Simulation summary

compound & symmetry & case & theory & result \\
\hline
C54 TiSi2 & Fddd & Ag substituting for Si, 1 in 24 & PBEsol & N(E) within ~0.4 eV of E$_F$ 0.441 states/eV per atom \\
tetragonal GaPt$_6$Cr & P4/mmm, #123 & neutral antisite Cr on the Ga sublattice (Cr$_{Ga}$), 32-atom host supercell & r2SCAN & N(E) within ~0.4 eV of E$_F$ 0.942 states/eV per atom; spin polarization P close to the Fermi level 41.15 %; net spin magnetic moment per cell 15.12 Bohr magnetons; maximum local spin moment 3.276 Bohr magnetons \\